Calculated properties

When an isolated pair of neutral B and Te atoms (lowest electronic state found, relative to the separate atoms) is calculated with scalar-relativistic PBE0 (remark: not checked against measurements), the interaction energy (1 Å apart) is 52.71 eV, the interaction energy (1.1 Å apart) is 33.81 eV, the interaction energy (1.2 Å apart) is 20.67 eV, the interaction energy (1.3 Å apart) is 11.54 eV, the interaction energy (1.4 Å apart) is 5.331 eV and the interaction energy (1.5 Å apart) is 1.236 eV.
When a free pair of neutral zinc and lanthanum atoms (lowest state found, E(AB) − E(A) − E(B)) is calculated with scalar-relativistic LDA (remark: not checked against measurements), the interaction energy (0.3 Å apart) is 9963.0 eV, the interaction energy (0.35 Å apart) is 6715.9 eV, the interaction energy (0.4 Å apart) is 4670.9 eV, the interaction energy (0.45 Å apart) is 3266.2 eV, the interaction energy (0.5 Å apart) is 2345.0 eV and the interaction energy (0.6 Å apart) is 1302.2 eV.
When a free pair of neutral niobium and tantalum atoms (lowest state found, E(AB) − E(A) − E(B)) is calculated with scalar-relativistic r2SCAN (remark: not checked against measurements; lacks spin-orbit coupling, which matters here), the interaction energy (1.8 Å apart) is -1.480 eV and the interaction energy (2 Å apart) is -3.683 eV.
When a free pair of neutral zirconium and ruthenium atoms (lowest state found, E(AB) − E(A) − E(B)) is calculated with scalar-relativistic MP2 (remark: not checked against measurements), the interaction energy (1.1 Å apart) is 102.5 eV.
When a free pair of neutral indium and osmium atoms (lowest state found, E(AB) − E(A) − E(B)) is calculated with scalar-relativistic r2SCAN (remark: not checked against measurements), the interaction energy (0.9 Å apart) is 451.3 eV and the interaction energy (1 Å apart) is 283.5 eV.
When a free pair of neutral chlorine and osmium atoms (lowest state found, E(AB) − E(A) − E(B)) is calculated with scalar-relativistic r2SCAN (remark: not checked against measurements; lacks spin-orbit coupling, which matters here), the interaction energy (1.6 Å apart) is 3.834 eV, the interaction energy (1.8 Å apart) is -1.688 eV and the interaction energy (2 Å apart) is -3.471 eV.
We ran scalar-relativistic ωB97M-V on a free pair of neutral cadmium and thallium atoms (lowest state found, E(AB) − E(A) − E(B)) (remark: not checked against measurements; lacks spin-orbit coupling, which matters here) and found that its interaction energy (2 Å apart) is 5.145 eV, its interaction energy (2.2 Å apart) is 2.115 eV, its interaction energy (2.4 Å apart) is 0.745 eV, its interaction energy (2.6 Å apart) is 0.137 eV and its interaction energy (2.8 Å apart) is -0.116 eV.
We ran scalar-relativistic MP2 on a neutral Zr atom interacting with a second neutral Zr atom in vacuum (lowest state found, E(AB) − E(A) − E(B)) (remark: not checked against measurements) and found that its interaction energy (1 Å apart) is 196.0 eV, its interaction energy (1.1 Å apart) is 123.3 eV, its interaction energy (1.2 Å apart) is 77.58 eV, its interaction energy (1.3 Å apart) is 48.02 eV and its interaction energy (1.4 Å apart) is 28.44 eV.
When an isolated pair of neutral Ne and Pd atoms (lowest electronic state found, relative to the separate atoms) is calculated with scalar-relativistic r2SCAN (remark: not checked against measurements), the interaction energy (1.8 Å apart) is 1.558 eV, the interaction energy (2 Å apart) is 0.573 eV, the interaction energy (2.2 Å apart) is 0.195 eV, the interaction energy (2.4 Å apart) is 0.049 eV and the interaction energy (2.6 Å apart) is -0.008 eV.
We ran scalar-relativistic LDA on a free pair of neutral xenon and lead atoms (lowest state found, E(AB) − E(A) − E(B)) (remark: not checked against measurements) and found that its interaction energy (0.4 Å apart) is 9308.8 eV, its interaction energy (0.45 Å apart) is 6549.3 eV, its interaction energy (0.5 Å apart) is 4769.0 eV, its interaction energy (0.6 Å apart) is 2674.6 eV, its interaction energy (0.7 Å apart) is 1561.7 eV and its interaction energy (0.8 Å apart) is 959.3 eV.
We ran scalar-relativistic MP2 on an isolated pair of neutral Fe and W atoms (lowest electronic state found, relative to the separate atoms) (remark: not checked against measurements; lacks spin-orbit coupling, which matters here; less sure, as one determinant describes the pair poorly; far from CCSD(T), as second order isn't enough) and found that its interaction energy (1.5 Å apart) is -2.447 eV.
We ran scalar-relativistic CCSD(T) on a free pair of neutral sodium and tantalum atoms (lowest state found, E(AB) − E(A) − E(B)) (remark: not checked against measurements) and found that its interaction energy (0.25 Å apart) is 7659.4 eV, its interaction energy (0.3 Å apart) is 4893.5 eV, its interaction energy (0.35 Å apart) is 3243.0 eV, its interaction energy (0.4 Å apart) is 2241.0 eV, its interaction energy (0.45 Å apart) is 1598.9 eV and its interaction energy (0.5 Å apart) is 1162.6 eV.
We ran scalar-relativistic ωB97M-V on a free pair of neutral lead and bismuth atoms (lowest state found, E(AB) − E(A) − E(B)) (remark: not checked against measurements) and found that its interaction energy (1 Å apart) is 456.1 eV and its interaction energy (1.1 Å apart) is 291.7 eV.
When a free pair of neutral iron and lanthanum atoms (lowest state found, E(AB) − E(A) − E(B)) is calculated with scalar-relativistic r2SCAN (remark: not checked against measurements), the interaction energy (0.7 Å apart) is 659.5 eV, the interaction energy (0.8 Å apart) is 388.0 eV and the interaction energy (0.9 Å apart) is 226.1 eV.
When a free pair of neutral hydrogen and rubidium atoms (lowest state found, E(AB) − E(A) − E(B)) is calculated with scalar-relativistic CCSD(T) (remark: not checked against measurements; less sure, as one determinant describes the pair poorly), the interaction energy (0.7 Å apart) is 39.37 eV.
When a free pair of neutral beryllium and iron atoms (lowest state found, E(AB) − E(A) − E(B)) is calculated with scalar-relativistic MP2 (remark: not checked against measurements; less sure, as one determinant describes the pair poorly; far from CCSD(T), as second order isn't enough), the interaction energy (1.5 Å apart) is 0.811 eV.
When a free pair of neutral strontium and barium atoms (lowest state found, E(AB) − E(A) − E(B)) is calculated with scalar-relativistic PBE0 (remark: not checked against measurements), the interaction energy (1.4 Å apart) is 68.28 eV, the interaction energy (1.5 Å apart) is 48.93 eV, the interaction energy (1.6 Å apart) is 35.50 eV, the interaction energy (1.8 Å apart) is 18.78 eV, the interaction energy (2 Å apart) is 9.969 eV and the interaction energy (2.2 Å apart) is 5.385 eV.
We ran scalar-relativistic MP2 on a free pair of neutral helium and antimony atoms (lowest state found, E(AB) − E(A) − E(B)) (remark: not checked against measurements) and found that its interaction energy (0.35 Å apart) is 615.4 eV, its interaction energy (0.4 Å apart) is 437.1 eV, its interaction energy (0.45 Å apart) is 320.0 eV, its interaction energy (0.5 Å apart) is 241.0 eV, its interaction energy (0.6 Å apart) is 145.6 eV and its interaction energy (0.7 Å apart) is 91.65 eV.
When an isolated pair of neutral Cr and Co atoms (lowest electronic state found, relative to the separate atoms) is calculated with scalar-relativistic CCSD(T) (remark: not checked against measurements), the interaction energy (0.25 Å apart) is 7144.2 eV, the interaction energy (0.3 Å apart) is 4581.6 eV, the interaction energy (0.35 Å apart) is 3103.7 eV, the interaction energy (0.4 Å apart) is 2199.9 eV, the interaction energy (0.45 Å apart) is 1571.4 eV and the interaction energy (0.5 Å apart) is 1092.7 eV.
We ran scalar-relativistic r2SCAN on a neutral In atom interacting with a second neutral In atom in vacuum (lowest state found, E(AB) − E(A) − E(B)) (remark: not checked against measurements) and found that its interaction energy (1.4 Å apart) is 48.57 eV, its interaction energy (1.5 Å apart) is 31.47 eV, its interaction energy (1.6 Å apart) is 20.37 eV, its interaction energy (1.8 Å apart) is 8.219 eV, its interaction energy (2 Å apart) is 2.762 eV and its interaction energy (2.2 Å apart) is 0.277 eV.
When a free pair of neutral boron and bromine atoms (lowest state found, E(AB) − E(A) − E(B)) is calculated with scalar-relativistic ωB97M-V (remark: not checked against measurements), the interaction energy (0.4 Å apart) is 756.9 eV, the interaction energy (0.45 Å apart) is 546.4 eV, the interaction energy (0.5 Å apart) is 402.4 eV, the interaction energy (0.6 Å apart) is 232.3 eV, the interaction energy (0.7 Å apart) is 143.8 eV and the interaction energy (0.8 Å apart) is 91.70 eV.
We ran scalar-relativistic MP2 on a free pair of neutral yttrium and xenon atoms (lowest state found, E(AB) − E(A) − E(B)) (remark: not checked against measurements) and found that its interaction energy (0.9 Å apart) is 407.0 eV, its interaction energy (1 Å apart) is 274.9 eV, its interaction energy (1.1 Å apart) is 190.9 eV, its interaction energy (1.2 Å apart) is 134.6 eV, its interaction energy (1.3 Å apart) is 95.64 eV and its interaction energy (1.4 Å apart) is 68.53 eV.
We ran scalar-relativistic LDA on a free pair of neutral carbon and titanium atoms (lowest state found, E(AB) − E(A) − E(B)) (remark: not checked against measurements) and found that its interaction energy (0.8 Å apart) is 55.51 eV, its interaction energy (0.9 Å apart) is 29.05 eV, its interaction energy (1 Å apart) is 13.60 eV, its interaction energy (1.1 Å apart) is 4.716 eV, its interaction energy (1.2 Å apart) is -0.421 eV and its interaction energy (1.3 Å apart) is -3.401 eV.
We ran scalar-relativistic CCSD(T) on an isolated pair of neutral Mg and W atoms (lowest electronic state found, relative to the separate atoms) (remark: not checked against measurements) and found that its interaction energy (0.25 Å apart) is 8433.9 eV, its interaction energy (0.3 Å apart) is 5352.3 eV, its interaction energy (0.35 Å apart) is 3565.1 eV, its interaction energy (0.4 Å apart) is 2476.6 eV, its interaction energy (0.45 Å apart) is 1770.7 eV and its interaction energy (0.5 Å apart) is 1285.7 eV.